First-principles data

## amorphous In-Ga-Zn oxide (In:Ga:Zn = 1:3:6), O atom (neighbours Zn at 1.90 Å (which has 3 O), Zn at 1.95 Å (4 O), Zn at 1.98 Å (4 O), Zn at 2.04 Å (4 O); 2.84 Å from the defect) at interstitial H (charge -1; as H on metal; nearest metals Zn at 1.6 Å, Zn at 1.7 Å, Zn at 2.8 Å, Zn at 2.8 Å and Ga at 2.9 Å)
HSE06 ΔSCF on r2SCAN geometries results
remark: not checked against measurements; a learned potential made the glass; usually not the lowest form at this charge; includes a lasting rearrangement of the glass; without the cell's charged background, about 0.2 eV higher per unit of positive charge
O 1s binding energy relative to the average for oxygen in the defect-free film: -0.90 eV

## YF₃(010) with an extra YF₃ formula unit, reaction Y(CH3)* + F* + CH4(g) → Y(CH3)2* + HF(g) at the added Y atom (originally bonded to 6 F), surface unit cell of 1.66 nm²
rev-vdW-DF2//r2SCAN+rVV10 results
remark: not checked against measurements
ΔE of ligand uptake: 2.98 eV

## gallium nitride, substitutional Mg on the Ga site next to substitutional Zn on the Ga site, charge 0, spin 1, about Cs symmetry, nucleus: Ga with 4 N at 1.92 to 1.95 Å, 1.92 Å from the atom with the most spin, mean of 2 alike
PBEsol on HSE06 geometries results
remark: probably depends on the cell's size; not a gapped ground state in this method; the isotropic part lacks core polarization
isotropic hyperfine parameter a(⁶⁹Ga): -34.0 MHz
⁶⁹Ga anisotropic hyperfine parameter b (A∥ = a + 2b): -0.71 MHz

## monoclinic hafnium oxide, substitutional W on the Hf site next to an O-site vacancy, at the O site with 3 Hf neighbors (average distance 2.08 Å), spin moment 2 μB in the 0 charge state and 3 μB in the -1 charge state, with the 0 charge state in a metastable structure
HSE results
remark: such energies were too low in their lab check
vertical emission energy for radiative electron capture at charge state 0: 0.37 eV
Franck-Condon photoionization energy for electron release from charge -1: 2.41 eV

## Al3 As4 In1 (space group #215), substitutional Li on the In site, chemically ordered alloy
HSE results
remark: not converged with the cell's size; may be too deep
luminescence band width at 300 K for capture of an electron by the defect with charge -1: 0.37 eV

## glassy SiO₂ of low density, reaction Si-O + H2 → Si-H + H-O of one molecule with one Si-O bond, for cleavage of one 1.62 Å bond selected for a low transition-state energy, where the attacked Si has 4 O neighbors and the departing O has 2 Si neighbors, with an Si–O–Si angle of 129°
rev-vdW-DF2 on r2SCAN+rVV10 geometries results
remark: not checked against measurements; the glass is a bond-switching model
energy of the unreacted molecule adjacent to the bond vs. the isolated molecule and guest-free glass: -0.11 eV

## amorphous In-Ga-Zn-O (In:Ga:Zn = 4:1:1), Zn atom (neighbours O at 1.91, 1.97 and 1.99 Å; H at 1.73 Å; nearest metal In at 2.95 Å; 1.73 Å from the defect) at interstitial H (charge -1; as H on metal; nearest metals Zn at 1.7 Å, In at 1.9 Å, In at 3.1 Å, Zn at 3.2 Å and In at 3.2 Å)
r²SCAN results
remark: such values missed their lab check; a learned potential made the glass; usually not the lowest form at this charge
⁶⁷Zn quadrupole coupling constant (C_Q): -19.6 MHz
asymmetry η_Q of the quadrupole coupling tensor: 0.73

## In₂O₃ in the amorphous state, In atom (bonded to 5 O; 3.43 Å from the defect) at interstitial H (charge -1; as H on metal; nearest metals In at 1.9 Å, In at 2.7 Å, In at 2.9 Å, In at 3.1 Å and In at 3.2 Å)
r²SCAN results
remark: such values missed their lab check, which had only other elements; a learned potential made the glass; usually not the lowest form at this charge
QCC C_Q for In-115: -158 MHz
asymmetry η_Q of the quadrupole coupling tensor: 0.14

## reaction C2H5* → C2H4* + H* on Al-terminated Al3Ta(110) precovered with 4.3 C2H5 per nm², 1.4 nm² surface supercell
rev-vdW-DF2 results
remark: this method missed its lab check on clean surfaces' barriers; it binds differently on the clean surface
coverage-induced shift of the transition-state energy from its clean-surface value, both relative to the gas phase: 0.25 eV

## F⁻ attack on BF₂–OSi(OH)₃ with B–O bond rupture in water (molecular model of borosilicate glass), with 3 extra explicit water molecules and 1 M etchant, via an associative route
PBE0-D3(BJ)/SMD//B3LYP-D4 results
remark: this method missed its lab check; the change with temperature is unreliable; the vibrations don't confirm a saddle
base-10 logarithm of the per-bond Eyring rate in s⁻¹ at 80 °C and an etchant concentration of 1 mol L⁻¹: -1.0

## wurtzite AlN (space group P63mc), Be on Al's site next to Zn on Al's site, charge +1, spin 3/2, about Cs symmetry, nucleus: N with 3 Al at 1.90 to 1.93 Å and 1 Zn at 2.11 Å, 5.29 Å from the atom with the most spin
r2SCAN on HSE06 geometries results
remark: a lower, rearranged state exists; a state with opposed spins is lower; the ground state is unsure; in a test radical the isotropic part was over 25% off the all-electron value
isotropic hyperfine parameter A_iso of ¹⁴N: 9.12 MHz
axial part b of the ¹⁴N hyperfine interaction (A∥ = a_iso + 2b): 7.58 MHz

## amorphous Si₃N₄ terminated with 4.3 F atoms and 4.3 NH groups per nm², etch step (*N)SiF3 + CH3F(g) → *N(CH3) + SiF4(g) (CH3F breaking the last Si-N back bond; once the site has reacted with 2 HF), at the Si atom initially coordinated to three F at 1.57, 1.58 and 1.58 Å and one N at 1.67 Å, breaking the 1.67 Å bond, 1.16 nm² supercell
r2SCAN+rVV10 results
remark: one patch of a glass that a learned potential made; one site of one small amorphous model; the surface is metastable, as it has a lower form
highest occupied level of the slab relative to the vacuum level before reaction: -6.19 eV
slab conduction band minimum (CBM) including surface states, relative to vacuum, before reaction: -1.97 eV
out-of-plane dipole change per cell at the transition state (relative to the surface before reaction, positive outwards): 0.01 e Å
Hirshfeld partial charge on the reacting nitrogen in the transition state: -0.30 e

## otherwise clean (110)-oriented AlSb surface, reaction H* + H* → H2(g) (recombinative desorption) at two top atoms that face each other across a trough (Al-H and Sb-H), surface cell area 1.61 nm²
rev-vdW-DF2//r2SCAN+rVV10 results
remark: r2SCAN+rVV10 missed its lab check on barriers
E_act: 0.54 eV
reverse barrier from the adsorbed products: 0.95 eV

## N(CH₃)₂ adsorbed on Mo(321) already carrying 7.2 C adatoms per square nanometre, 1.67 nm² surface supercell
RPBE//rev-vdW-DF2 results
remark: the same calculation in rev-vdW-DF2 missed its lab check on clean surfaces; the surface itself rearranges
reaction energy to form it from the gases CH₄, NH₃ and H₂: 0.66 eV

## F on N's site with added H near the interface of SiO2 on the polar faces of GaN, depth 3.2 Å in the GaN, Ga-polar (0001) face against SiO₂, interface 1
r²SCAN results
remark: one site in one model; not checked against measurements
ΔE(passivation) with H₂ molecules as the source or sink of atoms, for ε_F at midgap in GaN (negative values exothermic): 0.48 eV

## rhodium (space group #225), [001] step on the (110) surface, no reconstruction, monolayer-high
LDA on rescaled PBEsol geometries results
remark: not checked against measurements; not converged with the slab's thickness or the k-mesh; not resolved from the numerical error
step-step interaction coefficient A (energy per unit length A/w², terrace width w): 103 meV Å

## β-Ga2O3 (space group C2/m), Li on Ga's site next to interstitial H, charge +1, spin 1, on the Ga site with 4 O at a mean 1.84 Å, about Cs symmetry, nucleus: Ga with 4 O at 1.83 to 1.86 Å, 3.26 Å from the atom with the most spin, mean of 2 alike
HSE results
e²qQ/h for ⁶⁹Ga: 17.7 MHz
asymmetry of the EFG tensor: 0.82
integrated spin magnetization in the atom's Voronoi volume: -0.002 electrons
site-projected net spin of s character (PAW sphere): -0.001 electrons
p contribution to the site's PAW-sphere spin magnetisation: -0.002 electrons
d-orbital spin population in the atom's PAW sphere: 0.001 electrons

## amorphous Ga-Zn mixed oxide with a molar Ga-to-Zn ratio of 2:1, O atom (of a hydroxyl; neighbours Ga at 1.89 Å (which has 4 O), Zn at 2.15 Å (4 O), Zn at 2.15 Å (5 O); H at 0.977 Å; 0.98 Å from the defect) at interstitial H (charge +1; as a hydroxyl; nearest metals Ga at 2.3 Å, Zn at 2.6 Å, Zn at 2.6 Å, Ga at 3.1 Å and Zn at 3.1 Å), convolved with a 1 eV broadening function, energies calibrated on the observed peak of ZnO
r2SCAN with half a core hole results
remark: such values missed their lab check; a learned potential made the glass
rising-edge energy at 0.25 Mb in the O K-edge absorption spectrum: 534.56 eV
O K-edge XAS centroid (528–548 eV): 540.18 eV
energy position of peak 1 of 2 in the O K-edge X-ray absorption near-edge structure: 538.5 eV
hν at the 2nd of 2 O K-edge absorption maxima: 540.2 eV

## SiH₂CH₃ adsorbate on the Co/Si-terminated CoSi(100) slab with a pre-existing Si adlayer of 13.7 atoms nm⁻², 1.17 nm² surface supercell
rev-vdW-DF2 results
nearest-neighbor distance from adsorbate Si to surface Si: 2.35 angstrom
adsorbate C–H bond length: 1.10 angstrom
adsorbate C–Si bond length: 1.88 angstrom
adsorbate Si–H bond length: 1.50 angstrom

## monoclinic zirconia (space group #14), substitutional Cr on the Zr site, charge -1, spin 3/2, about C1 symmetry, nucleus: O with 1 Cr at 1.94 Å and 2 Zr at 2.05 to 2.07 Å, 1.94 Å from the atom with the most spin
PBEsol on HSE06 geometries results
isotropic ¹⁷O HFCC: 1.99 MHz
axial component of the ¹⁷O hyperfine tensor, (A∥ − A_iso)/2: 2.08 MHz
quadrupolar coupling constant χ of oxygen-17: -2.05 MHz
integrated spin magnetization in the atom's Voronoi volume: 0.015 electrons

## indium interstitial near the heterointerface of an amorphous Al₂O₃ film on amorphous InGaZn₄O₇, 0.7 Å into the amorphous InGaZn4O7 from interface 2, bonded to 5 O at charge +3, bonded to 5 O at charge +1, Fermi level at the VBM of amorphous InGaZn4O7, against tetragonal In
HISS results
remark: one site in one model; includes a wider rearrangement of the stack; the defect moves or rebonds away from this site; not converged with the cell's size; a hybrid's energy for a metal is a doubtful reference; not checked against measurements
defect formation energy in charge state +3: -8.51 eV

## bare Nb(110), removal of one surface atom as Nb(g), 0.92 nm² cell
r2SCAN+rVV10 results
remark: not checked against measurements; an upper bound
energy required for removal at the least strongly held site found, any ligands being taken from the surface: 8.08 eV

## amorphous In-Ga-Zn-O (In:Ga:Zn = 10:1:1), hydroxyl's H at interstitial H (charge +1)
LAK on r2SCAN geometries results
remark: such values missed their lab check, which had only other elements; a learned potential made the glass; some sites aren't minima in HSE06; some sites include a lasting rearrangement of the glass
size of the quadrupole coupling C_Q of ²H, mean over the 13 sites where its O is bonded to 3 In: 0.232 MHz

## C adlayer on the Ir(100) surface, 1.19 nm² surface supercell
rev-vdW-DF2 results
adsorbate formation energy averaged over the layer, 0.8 nm⁻², with chemical potentials set by CH₄(g) and H₂(g): 0.90 eV
adsorbate formation energy averaged over the layer, 3.4 nm⁻², with chemical potentials set by CH₄(g) and H₂(g): 0.90 eV
adsorbate formation energy averaged over the layer, 5.0 nm⁻², with chemical potentials set by CH₄(g) and H₂(g): 0.98 eV
adsorbate formation energy averaged over the layer, 6.7 nm⁻², with chemical potentials set by CH₄(g) and H₂(g): 1.02 eV